formula; symmetry; case; functional; remark; result
3C-SiC; F-43m; Cu migration by the interstitial mechanism, path: the lowest for long-range travel, charge +1; r2SCAN meta-GGA; not checked against measurements; "migration barrier 1.70 eV; migration volume (positive if pressure raises the barrier) 1.9 Å³; slope of the migration barrier with tensile biaxial strain in the (001) plane -36 meV/%; slope of the migration barrier with tensile strain under uniaxial stress along [110] (minimum over orientations) -52 meV/%; slope of the migration barrier with tensile strain under uniaxial stress along [110] (maximum over orientations) 13 meV/%"
MnP-type NiSi; Pnma; W migration by the vacancy mechanism, path: the lowest for long-range travel along one line, on Ni's site, paired with a vacancy of Ni; DFT (PBEsol); not checked against measurements; migration barrier 1.87 eV
Au vacancy on Al-terminated fluorite AuAl2(111); -; ideal cut, lowest-energy termination; r2SCAN meta-GGA; "this method missed its lab check on pure metals' adatoms; its lowest form is Al vacancy plus Al on Au's site; a lower path may exist; this ideal face wouldn't be stable in equilibrium"; "migration barrier 1.46 eV; activation energy of diffusion, formation plus migration (stoichiometric crystal at 300 °C) 2.61 eV; saddle-point energy relative to the unreconstructed defect 0.77 eV"
Si₂Ti; Fddd; Ga diffusing by the vacancy mechanism, on Si's site, paired with a vacancy of Si, axes a < b < c; optB86b-vdW on r2SCAN geometries; "not checked against measurements; activation energies built on it missed their lab check"; "migration barrier (within the (001) plane) 0.60 eV; upper bound on the migration barrier (in all three dimensions) 0.75 eV; top of the highest hop in which the guest moves (above the lowest guest-vacancy pair) 0.57 eV"
alpha-BeO; -; H interstitial migration, path: the lowest for long-range travel within one plane, charge +1; HSE06 hybrid DFT; not checked against measurements; migration barrier 0.74 eV
Al₃Hf; I4/mmm; Al_Hf-V_Hf pair, D022 structure; RPBE; "the same calculation in r2SCAN missed its lab check on diffusion in compounds; its lowest form is 2 × Hf vacancy plus Al interstitial"; "migration barrier (in the basal plane) 2.80 eV; activation energy of diffusion, formation plus migration (in the basal plane, stoichiometric crystal at 300 °C) 6.25 eV; migration barrier counted from the lowest metastable state on its path (in the basal plane) 2.49 eV; migration barrier (along c) 4.31 eV; activation energy of diffusion, formation plus migration (along c, stoichiometric crystal at 300 °C) 7.76 eV; migration barrier counted from the lowest metastable state on its path (along c) 4.00 eV"
WC; P-6m2; Mn migration by the vacancy mechanism, on W's site, paired with a vacancy of W; r2SCAN meta-GGA; "not checked against measurements; activation energies built on it missed their lab check"; "migration barrier (within the (001) plane) 3.59 eV; upper bound on the migration barrier (in all three dimensions) 4.22 eV; top of the highest hop in which the guest moves (above the lowest guest-vacancy pair) 2.40 eV"
Si vacancy on the Nb/Si-terminated (112̄0) surface of C40 NbSi₂; -; ideal cut, lowest-energy termination; r2SCAN meta-GGA; "this method missed its lab check on pure metals' adatoms; its lowest form is Si vacancy plus Si on Nb's site plus Nb on Si's site; this ideal face wouldn't be stable in equilibrium"; "migration barrier (along [001]) 1.86 eV; activation energy of diffusion, formation plus migration (along [001], stoichiometric crystal at 300 °C) 3.05 eV; migration barrier counted from the lowest metastable state on its path (along [001]) 1.54 eV"
diffusion of the Al self-interstitial along the coincidence interface of Al-terminated θ-CuAl2(001) with TiN(001); -; matched at 1:4 surface cells, rotated by 0°, TiN strained by 0.3% and 0.3%; DFT (PBEsol); "the same calculation in r2SCAN missed its lab check; an idealized interface; the defect's lowest form includes an antisite, and might come apart"; "migration barrier (along [010]) 0.27 eV; migration barrier (along [-100]) 0.27 eV; migration barrier in the easiest direction minus the bulk's -0.60 eV; migration barrier in the easiest direction minus the bulk's, plus the segregation energy -1.63 eV"
NZr; Fm3̄m; Al diffusing by the vacancy mechanism, on Zr's site, paired with a vacancy of Zr; HSE06 on r2SCAN geometries; "not checked against measurements; a hybrid on so coarse a k-mesh is unreliable in a metal; activation energies built on it missed their lab check"; migration barrier (in all three dimensions) 4.04 eV
MoSi₂; I4/mmm; Ag diffusing by the vacancy mechanism, on Mo's site, paired with a vacancy of Mo; RPBE on r2SCAN geometries; "not checked against measurements; an upper bound; activation energies built on it missed their lab check"; "migration barrier (within the (001) plane) 5.98 eV; upper bound on the migration barrier (in all three dimensions) 7.08 eV"
MoN; Pnma; Si interstitial migration, axes b < c < a; optB86b-vdW on r2SCAN geometries; "not checked against measurements; the perfect host can distort, which makes this less sure"; "migration barrier (along [010]) 1.60 eV; migration barrier (within the (100) plane) 1.68 eV; migration barrier (in all three dimensions) 2.93 eV; solution energy at the highest saddle (against bulk Si) 7.89 eV"
diffusion of the Mo vacancy along the coincidence interface of tetragonal MoSi2(110) with β-Si3N4(0001); -; matched at 3:1 surface cells, rotated by 29.9°, Si3N4 strained by 3.1% and 2.8%; r2SCAN meta-GGA; "this method missed its lab check; an idealized interface"; "migration barrier (along [-111]) 3.28 eV; migration barrier (in the plane, perpendicular to [-111]) 3.28 eV; migration barrier in the easiest direction minus the bulk's -2.62 eV; migration barrier in the easiest direction minus the bulk's, plus the segregation energy -4.76 eV"
AlRu; Pm3̄m; Zn diffusing by the vacancy mechanism, on Ru's site, paired with a vacancy of Ru; PBEsol on r2SCAN geometries; "not checked against measurements; an upper bound; activation energies built on it missed their lab check"; "migration barrier (in all three dimensions) 2.52 eV; top of the highest hop in which the guest moves (above the lowest guest-vacancy pair) 1.96 eV"
Si adatom on the Si-terminated (101) surface of ThSi₂-type LaSi₂; -; ideal cut; RPBE; "the same calculation in r2SCAN missed its lab check on pure metals' adatoms; its lowest form is Si vacancy plus 2 × Si adatom; a lower path may exist; another, rearranged cut of this plane is lower; this ideal face wouldn't be stable in equilibrium"; "migration barrier (along [010]) 0.61 eV; migration barrier counted from the lowest metastable state on its path (along [010]) 0.46 eV; migration barrier (across [010]) 1.59 eV; migration barrier counted from the lowest metastable state on its path (across [010]) 1.44 eV"
NbC; Fm-3m; W migration by the vacancy mechanism, on Nb's site, paired with a vacancy of Nb; RPBE on r2SCAN geometries; "not checked against measurements; the ideal crystal is unstable in this method; activation energies built on it missed their lab check"; "migration barrier (in all three dimensions) 4.55 eV; top of the highest hop in which the guest moves (above the lowest guest-vacancy pair) 4.44 eV"
HfN; Fm3̄m; Ni diffusing by the vacancy mechanism, on Hf's site, paired with a vacancy of Hf; RPBE on r2SCAN geometries; "not checked against measurements; activation energies built on it missed their lab check"; "migration barrier (in all three dimensions) 2.66 eV; top of the highest hop in which the guest moves (above the lowest guest-vacancy pair) 2.66 eV"
Ni vacancy on Si-terminated fluorite NiSi2(111); -; ideal cut, lowest-energy termination; DFT (PBEsol); "the same calculation in r2SCAN missed its lab check on pure metals' adatoms; a lower path may exist; a lower form of the defect may exist; this ideal face wouldn't be stable in equilibrium"; migration barrier 1.78 eV
AlHf; Cmcm; interstitial Hf; r2SCAN meta-GGA; "this method missed its lab check on diffusion in compounds; its lowest form is Hf on Al's site plus Al interstitial; a lower path may exist"; "migration barrier (along b) 1.92 eV; activation energy of diffusion, formation plus migration (along b, stoichiometric crystal at 300 °C) 5.98 eV; migration barrier counted from the lowest metastable state on its path (along b) 1.57 eV"
NNb₂; P3̄1m; Ni diffusing by the vacancy mechanism, on Nb's site, paired with a vacancy of Nb; PBEsol on r2SCAN geometries; "not checked against measurements; activation energies built on it missed their lab check"; "migration barrier (within the (001) plane) 2.97 eV; upper bound on the migration barrier (in all three dimensions) 3.06 eV; top of the highest hop in which the guest moves (above the lowest guest-vacancy pair) 1.59 eV"
the La adatom on La-terminated C15 Al2La(331); -; ideal cut, lowest-energy termination; RPBE; "the same calculation in r2SCAN missed its lab check on pure metals' adatoms; its lowest form is La on Al's site plus Al adatom; a lower path may exist; uses lower magnetic states in which it wasn't relaxed; this ideal face wouldn't be stable in equilibrium"; "migration barrier (across [-110]) 1.61 eV; saddle-point energy relative to the unreconstructed defect (across [-110]) 1.59 eV"
diffusion of the Sc vacancy along the coincidence interface of Al3Sc(111) with Ti-terminated TiN(111); -; matched at 1:4 surface cells, rotated by 0°, TiN strained by -3.4% and -3.4%; r2SCAN meta-GGA; "this method missed its lab check; an idealized interface"; "migration barrier (along [10-1]) 2.44 eV; migration barrier (along [-12-1]) 2.44 eV; migration barrier in the easiest direction minus the bulk's -1.44 eV; migration barrier in the easiest direction minus the bulk's, plus the segregation energy -1.32 eV"
diffusion of the interstitial O along the Σ5 (210)[001] symmetric tilt grain boundary in CsCl-type NiAl; -; -; RPBE; not checked against measurements; "migration barrier (along [001]) 0.35 eV; migration barrier (along [1-20]) 2.05 eV; migration barrier in the easiest direction minus the bulk's 0.26 eV; migration barrier in the easiest direction minus the bulk's, plus the segregation energy -1.74 eV"
AsGa; -; diffusion of Ga-site Y via Ga vacancies, path: the lowest for long-range travel, charge -3; DD-r2SCAN; -; migration barrier 2.41 eV